Computed values

Pd9PtIn2 (P4/mmm) | r2SCAN | Bader volume averaged over Pd sites 15.7 Å^3 | Bader volume averaged over Pt sites 17.3 Å^3 | Bader volume averaged over In sites 14.3 Å^3